Simulation summary

RP-type layered perovskite Sr5Ti4O13, stress-free, space group Ccce, the ideal Ruddlesden-Popper cell's axes a ≤ b, single domain at 0 K and fixed strain / LDA (remark: the same calculation in r2SCAN+rVV10 missed its lab check; functionals disagree on whether it's polar; the soft mode is very sensitive to the pseudopotentials) / permittivity between fields of ±1 MV/cm (along b): 150 / polarization induced by 1 MV/cm (along b): 13.18 μC/cm² / energy density stored at 1 MV/cm (along b): 5.15 J/cm³
atomic V adsorbed on the Si-terminated surface of (10-12)-oriented C40 VSi2, ideal cut, lowest-energy termination / GGA-PBEsol (remark: the same calculation in r2SCAN missed its lab check on pure metals' adatoms; a lower path may exist; uses lower magnetic states in which it wasn't relaxed; this ideal face wouldn't be stable in equilibrium) / migration barrier (along [010]): 1.16 eV / activation energy of diffusion, formation plus migration (along [010], stoichiometric crystal at 300 °C): 2.49 eV / migration barrier counted from the lowest metastable state on its path (along [010]): 0.94 eV / migration barrier (across [010]): 1.55 eV / activation energy of diffusion, formation plus migration (across [010], stoichiometric crystal at 300 °C): 2.88 eV
AlAs, Fe interstitial (Fe_i) / r2SCAN with HSE06 band edges (remark: a lower state may be missing) / highest stable charge: 2 e / lowest stable charge: 0.00 e
Sr3Rh8B6 in Fmmm, r2SCAN structure, axes a < b < c / HSE / product ρλ of resistivity and mean free path (constant mean free path, along a): 23.2 ×10⁻¹⁶ Ω m² / product ρλ of resistivity and mean free path (constant mean free path, along b): 26.2 ×10⁻¹⁶ Ω m² / product ρλ of resistivity and mean free path (constant mean free path, along c): 29.3 ×10⁻¹⁶ Ω m² / product ρλ of resistivity and mean free path (constant mean free path, from the conductivity's mean over directions): 26.0 ×10⁻¹⁶ Ω m²
gaseous Al(CH3)2F, 10 Pa in 100 Pa of N2 / unimolecular rate theory on PBE0-D3(BJ) (remark: the same calculation in ωB97M-V missed its lab check on main-group rates) / log10 of an upper bound on the total one-step unimolecular decomposition rate in s⁻¹ (100 °C): -29.0 / log10 of an upper bound on the total one-step unimolecular decomposition rate in s⁻¹ (200 °C): -19.1 / log10 of an upper bound on the total one-step unimolecular decomposition rate in s⁻¹ (300 °C): -12.6 / log10 of an upper bound on the total one-step unimolecular decomposition rate in s⁻¹ (400 °C): -8.1 / temperature at which an upper bound on the total one-step unimolecular decomposition rate reaches 0.01 s⁻¹: 610 °C
tetragonal (P42/nmc) ZrO2 with Lu on 3.12% of the cation sites and Ta on 3.12% of the cation sites, stress-free, one quasi-random Zr30LuTaO64 cell / LDA (remark: not checked against measurements) / mean optical permittivity: 5.59
Sn–O bond scission in aqueous Sn(OH)3-OSn(OH)3, a molecular model of SnO2, by H2O with the aid of NH3, 3 further explicit waters, etchant at 1 mol/L, hydrolysis / ωB97M-V/SMD//B3LYP-D4 (remark: this method missed its lab check; the metal has fewer neighbors than in many solids, so may react far more easily than its film; the metal may hold too few waters; ωB97M-V's barriers on metals are below measured ones; forms with a further bridge, which can be much lower, were left out) / gas-phase electronic part of the Gibbs energy barrier at 25 °C: 12.4 kJ/mol / continuum solvation part of the Gibbs energy barrier at 25 °C: 31.9 kJ/mol / zero-point part of the Gibbs energy barrier at 25 °C: -3.2 kJ/mol / thermal enthalpy part of the Gibbs energy barrier at 25 °C: -1.9 kJ/mol / entropic (-TΔS) part of the Gibbs energy barrier at 25 °C: 2.0 kJ/mol
Zn_3 on clean Ti-terminated TiN(111), lowest form found, unreacted with the surface / RPBE (remark: the same calculation in r2SCAN+rVV10 missed its lab check; the slab's magnetism may be an artefact) / binding energy per atom against isolated adatoms (positive if bound): 0.08 eV / energy per atom relative to the bulk metal: -0.55 eV / binding energy per atom against free atoms (positive if bound): 1.29 eV
CN_ad → C_ad + N_ad on Al/Ir-terminated IrAl(110) / optB88-vdW//rev-vdW-DF2 (remark: not checked against measurements) / reaction energy (each species adsorbed separately): 1.17 eV
OsSi in Pm-3m, cubic / RPBE (remark: not checked against measurements) / Fermi surface area summed over both spins: 20.0 Å⁻² / mean Fermi velocity: 11.9 ×10⁵ m/s / density of states at the Fermi level: 0.148 states/(eV atom)
one N atom replacing one O atom in amorphous Ga-Zn oxide (Ga:Zn atomic ratio 1:1), at an O site originally bonded to Ga at 1.84 Å, Ga at 1.89 Å, Zn at 1.91 Å / HSE (remark: a learned potential made the glass; not checked against measurements, and a related check on crystals missed; one site in one model) / reaction energy of filling the O vacancy (negative if favourable) (from ½N2, charge 0 when empty and -1 when filled, Fermi level at the conduction band minimum): -0.55 eV / reaction energy of filling the O vacancy (negative if favourable) (from ½N2, charge +2 when empty and -1 when filled, Fermi level at the conduction band minimum): -1.99 eV
Al2Cu in I4/mcm, tetragonal, Mo solute, rich limits set by the pure elements or spontaneous vacancies, ignoring other compounds / optB86b-vdW on r2SCAN geometries (remark: the same calculation in r2SCAN missed its lab check) / equilibrium activation energy of diffusion by Al vacancies, from its most stable site (Cu-rich): 1.94 eV / equilibrium activation energy of diffusion by Al vacancies, from its most stable site (Al-rich): 2.37 eV